Computed values

WC gives Cd5HgS3Se3 in Cm an effective mass of electrons of 0.05 mₑ. DFT (r2SCAN) gives PNbS4 in #82 (-1% biaxial strain in the (001) plane) an E_strained − E_unstrained of 0.185 meV/atom and a mean in-plane normal stress in the tension-positive convention of -0.103 GPa. HSE06@PBE gives InPO3 in #160 (-0.75% uniaxial strain along [11-20]) a computed Eg^dir of 2.203 eV. MACE-MPA-0 (machine-learned potential) predicts that a sheet of BiInS3 (remark: without LO-TO splitting) has a highest Γ-point phonon frequency of 330 cm-1. PET-OMat-S (machine-learned potential) gives ordered MgS0.8Se0.2 in #160 a modulus of rigidity (Hill average) of 17.80 GPa, a polycrystalline Young's modulus (Hill) of 47.93 GPa, a C11 of 78.05 GPa, a C12 of 43.48 GPa, a C13 of 35.33 GPa and a C33 of 84.47 GPa. DFT (PBE) gives Ni4SiAs8 in I41/a an atomic volume of 17.1 Å³/atom. DFT (PBE) gives Ru2GeSi in P4/mmm (-2% biaxial strain in the (110) plane) (remark: doubtful) an average electron speed at the Fermi level of 7.607 10⁵ m/s. DFT (PBEsol) gives ordered GeSe0.25Te0.75 in #123 an atomic volume of 24.6 Å³/atom. DFT (PBEsol) gives delafossite cuprous aluminate in #166 (+0.8% biaxial strain in the (0001) plane) an effective mass of electrons of 0.68 mₑ. DFT (PBE) predicts that ordered Ga0.5Al0.5N in #156 (+1% biaxial strain in the (0001) plane) has a relative change in the (0001) interplanar spacing of -0.492 %. DFT (PBE) predicts that SnCN2 in #46 has an average DOS within approximately ±0.2 eV of the Fermi level of 0.081 states/eV per atom. DFT-LDA predicts that Al2SbBi in #99 has a computed bandgap energy of 0.00 eV. AM05 gives B2 MnAu (-1.5% biaxial strain in the (111) plane) a computed bandgap energy of 0.00 eV. When unstrained MnAu (phase not stated) is measured, the band gap is 0 eV (metallic, no gap). DFT (r2SCAN) predicts that tungsten trisulfide in #221 (+1.2% biaxial strain in the (111) plane) has an E_strained − E_unstrained of 2.688 meV/atom and a mean in-plane normal stress in the tension-positive convention of 1.456 GPa. SevenNet-0 (machine-learned potential) gives ordered Zr0.5Ti0.5H in #47 a formation energy of -0.39 eV per atom. DFT (PBEsol) gives ordered Zr0.5Ti0.5O2 in #51 (+0.75% uniaxial strain along [010]) an atomic volume of 12.8 Å³/atom.